{"formula": "Li-Ag compound LiAg", "sg": "R-3m", "xc": "DFT (PBEsol)", "density of states within about 0.2 eV of the Fermi energy [states/eV per atom]": 0.326, "average band velocity magnitude at EF [10⁵ m/s]": 10.23}
{"formula": "ordered CdSe0.75Te0.25", "sg": "P3m1", "case": "I on the Se site (ISe) (site 1 of 3), (0001)-oriented, in-plane biaxial strain of +2.4%, 1 of 12 sites doped", "xc": "DFT (PBE)", "substitutional energy [eV]": 0.53}
{"formula": "Co-Fe compound CoFe", "sg": "Cmmm", "case": "(010) slab, t_film = 8.0 Å", "xc": "DFT (PBEsol)", "surface energy γ [J m⁻²]": 2.65}
{"formula": "LiAgReI6", "sg": "R3", "case": "sheet, 1 layer", "xc": "r2SCAN meta-GGA", "calculated energy gap [eV]": 1.01}
{"formula": "aluminum gallium arsenide (AlGa5As6)", "sg": "Cm", "case": "(010) slab, t_film = 12.2 Å", "xc": "DFT-LDA", "calculated smallest valence-to-conduction band gap at the same k-point [eV]": 0.904}
{"formula": "fcc titanium", "case": "(001) slab, t_film = 6.1 Å", "xc": "DFT (PBEsol)", "density of states within about 0.2 eV of the Fermi energy [states/eV per atom]": 2.249}
{"formula": "Mg2SnPbO4", "sg": "I4mm", "xc": "HSE06@PBE", "calculated energy gap [eV]": 1.98}
{"formula": "ordered Cd0.5Zn0.5O", "sg": "P3m1", "case": "(11-20) slab, t_film = 10.1 Å", "xc": "HSE03", "calculated smallest valence-to-conduction band gap at the same k-point [eV]": 1.834}